r²SCAN+rVV10 predicts that C28H40N4O4 (P-1) has an enthalpy of formation of -0.20 eV/atom.
r²SCAN+rVV10 gives Ba2OClF (P3m1) an average Bader volume of Ba of 26.5 Å3, an average Bader volume of O of 21.0 Å3, an average Bader volume of Cl of 33.7 Å3 and an average Bader volume of F of 15.4 Å3.
r²SCAN+rVV10 gives AlPbCsSe3 (Cmcm, #63) a calculated minimum direct band gap with spin-orbit coupling of 1.27 eV.
r²SCAN+U gives Rb2NpF8 (I4/mmm) a F 2p electron count per atom (filled states) of 5.4 and an occupied F 2p band center relative to the valence band maximum of -2.23 eV.
DFT-r2SCAN gives IrNiFeTi (Pmmm, #47) an interband imaginary permittivity ε″ at 0.5 eV of 24, an interband imaginary permittivity ε″ at 0.75 eV of 24, an interband imaginary permittivity ε″ at 1 eV of 22, an interband imaginary permittivity ε″ at 1.25 eV of 24, an interband imaginary permittivity ε″ at 1.5 eV of 32 and an interband imaginary permittivity ε″ at 2 eV of 51.
r²SCAN+U predicts that PuZnKBr6 (P-31c, #163) has a K 3p electron count per atom (filled states) of 6.0, an occupied K 3p band center relative to the valence band maximum of -12.78 eV, a Zn 3d electron count per atom (filled states) of 10, an occupied Zn 3d band center relative to the valence band maximum of -6.19 eV, a Pu 6d electron count per atom (filled states) of 1.8 and a Pu 5f electron count per atom (filled states) of 5.2.
DFT-r2SCAN gives Co5VMg2B2 (P4/mbm, #127) a magnesium electric field gradient (V_zz) of -0.35 ×10²¹ V/m², an EFG asymmetry (Mg) of 0.28, a size of the Mg NMR quadrupolar coupling C_Q of 1.70 MHz, a Mg NQR frequency ν_NQR (highest line) of 0.503 MHz, a vanadium electric field gradient (V_zz) of -2.96 ×10²¹ V/m² and an EFG asymmetry (V) of 0.06.
DFT-HSE06 gives Tl2Rh2SnO6 (C2/m) a calculated energy gap of 1.92 eV.
r²SCAN+rVV10 predicts that AgB12H12 (P-1, #2) has a hole mass 5° off the (010) normal of 3.2 m_e and a hole effective mass at 5° from the a axis of 8.2 m_e.
DFT-r2SCAN gives Zn3Pt4Mg2 (C2/m, #12) a real dielectric function ε_1(633 nm) of -6.9 and an imaginary relative permittivity (2nk) at 633 nm of 17.
r²SCAN+U gives TaHfCrO6 (P42nm, #102) a hole effective mass in the ab plane of 5.9 m_e and a hole effective mass along the c axis of 11 m_e.
r²SCAN+rVV10 predicts that BaSnP (P4/nmm) has a barium electric field gradient (V_zz) of 10.7 ×10²¹ V/m², an EFG asymmetry (Ba) of 0.00, a size of the Ba NMR quadrupolar coupling C_Q of 61.2 MHz, a Ba NQR frequency ν_NQR (highest line) of 30.6 MHz, a tin electric field gradient (V_zz) of -24.6 ×10²¹ V/m² and an EFG asymmetry (Sn) of 0.00.
DFT-r2SCAN gives Ga2InPd7 (I4/mmm, #139) a Ga 4s electron count per atom (filled states) of 1.2, an E_F-referenced center of mass of the occupied Ga 4s partial DOS of -6.91 eV, a Ga 4p electron count per atom (filled states) of 2.0 and an E_F-referenced center of mass of the occupied Ga 4p partial DOS of -3.39 eV.
DFT-r2SCAN gives Cu5Pt2Ge (Pbam, #55) a volume-normalised absorption cross-section of a small spherical particle in water over 400–700 nm of 20 μm²/μm³ and a volume-normalised absorption cross-section of a small spherical particle in water over 700–1350 nm of 3.9 μm²/μm³.
DFT-r2SCAN predicts that Ni2Ca3Ge4 (C2/m, #12) has a shortest Ni–Ge distance of 2.27 Å and a shortest Ca–Ge distance of 3.14 Å.
DFT-r2SCAN gives PtRh8Cr2 (C2/m, #12) a density of states at the Fermi level with spin-orbit coupling of 1.04 per eV per atom and a cohesive energy E_c including the spin-orbit interaction of 5.02 eV/atom.